According to LDA, trigonal Sn$_{3}$Si$_{5}$C$_{4}$Ge$_{4}$ (space group P3m1) (pressurized to 2.5 GPa) has a density of states within about 0.4 eV of the Fermi level of 0.150 states/eV per atom. At the LDA level, trigonal WMoReO$_{9}$ (space group P3m1) shows a density of states within about 0.4 eV of the Fermi level of 0.130 states/eV per atom. At the WC level, tetragonal Sb (space group I4$_{1}$/amd) shows a density of states within about 0.4 eV of the Fermi level of 0.544 states/eV per atom. At the AM05 level, orthorhombic ReW$_{2}$O$_{9}$ (space group Cmmm) shows a density of states within about 0.4 eV of the Fermi level of 0.132 states/eV per atom. At the LDA level, monoclinic PdTeSe (space group P2$_{1}$/c) shows a density of states within about 0.4 eV of the Fermi level of 0.564 states/eV per atom. At the r2SCAN level, trigonal GaPdLiH$_{6}$ (space group P$\bar{3}$1c) shows a density of states within about 0.4 eV of the Fermi level of 0.128 states/eV per atom. According to PBEsol, rhombohedral Fe$_{2}$CO (space group R$\bar{3}$m) (ferromagnetic) has a density of states within about 0.4 eV of the Fermi level of 0.857 states/eV per atom, a spin polarisation near the Fermi level of -71.51 % and a largest spin moment on one atom of 1.854 μB. According to PBEsol, orthorhombic V$_{2}$WNbO$_{8}$ (space group Cmm2) (biaxial ε$_{∥}$ = -1.2%, (100) plane) has a density of states within about 0.4 eV of the Fermi level of 0.437 states/eV per atom, a spin polarisation near the Fermi level of 6.35 %, a largest spin moment on one atom of 1.278 μB, an energy relative to the unstrained cell of 5.780 meV/atom and a mean in-plane stress, positive in tension of -6.921 GPa.